Calculated properties

When neutral B in an interstitial position (B<sub>i</sub>) in HfMoN<sub>2</sub> (P-6m2) (32-atom supercell) is calculated with HSE, the density of states within about 0.4 eV of the Fermi level is 0.324 states/eV per atom.
When Ag<sub>2</sub>CrO<sub>2</sub> (P-3m1) is calculated with GGA-PBEsol, the density of states within about 0.2 eV of the Fermi level is 0.508 states/eV per atom, the spin polarisation near the Fermi level is 87.94 % and the largest spin moment on one atom is 2.303 μB.
We ran r²SCAN on Cu<sub>2</sub>HgSiS<sub>4</sub> (I-42m) and found that its bulk modulus is 81 GPa.
When SrCa<sub>3</sub>Ir<sub>2</sub>Au<sub>2</sub>In<sub>8</sub> (Cm) is calculated with GGA-PBEsol, the density of states within about 0.4 eV of the Fermi level is 0.455 states/eV per atom and the energy of mixing from Sr2IrAuIn4 and Ca2IrAuIn4 in the Amm2 structure is -0.518 meV/atom.
We ran HISS on a Ca<sub>2</sub>RuZn<sub>6</sub>(0001) slab (P-3m1) (slab thickness = 11.6 Å) and found that its density of states within about 0.2 eV of the Fermi level is 0.422 states/eV per atom.
When a Ni<sub>4</sub>Au<sub>3</sub>(100) slab (I4/mmm) (slab thickness = 5.5 Å) is calculated with vdW-DF2, the density of states within about 0.2 eV of the Fermi level is 1.647 states/eV per atom, the spin polarisation near the Fermi level is -76.87 % and the largest spin moment on one atom is 0.676 μB.
When a TiRhPtZn(100) slab (I-4m2) (slab thickness = 4.0 Å) is calculated with HISS, the density of states within about 0.2 eV of the Fermi level is 0.499 states/eV per atom.
When Pd3AuP8 (R-3) is calculated with HSE, the formation energy is -0.3 eV per atom.